When the reaction of adsorbed NbF$_5$ with adsorbed H to form adsorbed NbF$_4$ and adsorbed HF on the Si-terminated (10$\bar{1}$2) facet of NbSi$_2$ is calculated with rev-vdW-DF2 (remark: the saddle is only one stage's, and another may be higher; the barrier may be too low, as DFT didn't follow the whole path; DFT didn't follow the whole path), the Nb-F bond length in the transition state (breaking bond) is 2.92 angstrom, the F–H distance in the transition state, forming bond is 0.96 angstrom, the ν‡ (magnitude of the imaginary frequency, fixed slab) is 52 1/cm, the net Bader charge on the adsorbate in the activated complex is -1.25 e and the ΔE$_{ZPE}$‡ for the forward reaction is 0.03 eV.